Calculated properties

At the optB88-vdW//rev-vdW-DF2 level, the reaction SiH3Cl* → SiH3* + Cl* on Ru/Si-terminated CsCl-type RuSi(110) precovered with 14.4 Si per nm² (0.97 nm² cell) (remark: not checked against measurements; the surface itself rearranges) shows a reaction energy at infinite separation of the adsorbed species of -0.65 eV. According to optB88-vdW//rev-vdW-DF2, the reaction HMe-amd* → Me-amd* + H* on Al/Cu-terminated θ-CuAl2(101) (HMe-amd: N,N'-dimethylacetamidine, Me-amd: N,N'-dimethylacetamidinate) (remark: not checked against measurements) has a reaction energy at infinite separation of the adsorbed species of -0.51 eV. According to r2SCAN+rVV10//rev-vdW-DF2, the dissociation step *CHCHCCHCHC → *CHCHCCHCH + *C on the (100) facet of Rh (remark: not checked against measurements) has a reaction energy at infinite separation of the adsorbed species of -0.82 eV. At the r2SCAN+rVV10//rev-vdW-DF2 level, the reaction Si3H8* → SiH3SiHSiH3* + H* on Si-terminated PtSi(011) (axes b < a < c) precovered with 3.8 CH3 per nm² (1.58 nm² surface supercell) (remark: not checked against measurements) shows a reaction energy at infinite separation of the adsorbed species of -1.62 eV. According to r2SCAN+rVV10//rev-vdW-DF2, the conversion of adsorbed Mo(NH)Br4 to adsorbed Mo(HBr)NBr3 on Mo/N-terminated β-Mo2N(001) (remark: this method puts whole depositions too far uphill) has a reaction energy at infinite separation of the adsorbed species of 1.38 eV. According to rev-vdW-DF2 on r2SCAN+rVV10 geometries, the reaction Ge-S + HCl → Ge-Cl + H-S of one molecule with one Ge-S bond in amorphous GeS2 (at one 2.15 Å bond picked for a low transition state, with the attacked Ge bonded to 3 S, and the leaving S to 2 Ge at an angle of 105° to the bond) (remark: the same calculation in r2SCAN+rVV10 missed its lab check on reaction energies; a learned potential made the glass; other bonds change too; the molecule splits at another bond first; includes a settling of the glass itself) has a net reaction energy E_rxn (reference: molecule in vacuum and empty glass matrix, negative values favorable) of -1.08 eV. According to RPBE//r2SCAN+rVV10, the reaction PH2* + H* → PH* + H2(g) (elimination from an adsorbed fragment; the group's H leaves with the other site's H, and its P atom bonds to that site) at two bonded surface atoms (In-PH2 and As-H) on otherwise clean InAs(110) surface (surface cell area 1.57 nm²) (remark: not checked against measurements; the surface rearranged as it relaxed) has a reaction energy with products at infinite separation of 0.57 eV, a ΔE(ads. products), pre-desorption reaction energy of 0.63 eV and a desorption energy E_des (gaseous product) of -0.06 eV. At the r2SCAN+rVV10 level, the reaction Cl* + H* → HCl(g) (recombinative desorption) at neighbouring atoms of two dimers in one row (Si-Cl and Ge-H) on otherwise H-covered Si0.75Ge0.25(001)-2×1, strained to the lattice of Si (−1.0%) (2.36 nm² cell) (remark: not checked against measurements; one random arrangement of the alloy) shows a reaction energy with products at infinite separation of 2.91 eV, a ΔE(ads. products), pre-desorption reaction energy of 2.71 eV and a desorption energy E_des (gaseous product) of 0.20 eV.